## BiSbSTe2 (space group P2/m, No. 10)
r²SCAN+D3(BJ) results
mean atomic volume: 30.9 Å3/atom

## intermetallic WVIr2 (space group P4/mmm, No. 123)
SCAN results
mean atomic volume: 13.8 Å3/atom

## Li6PO5I (space group F-43m, No. 216)
vdW-DF2 results
mean atomic volume: 12.0 Å3/atom

## KAlSe2 (space group C2)
PBEsol results
mean atomic volume: 33.5 Å3/atom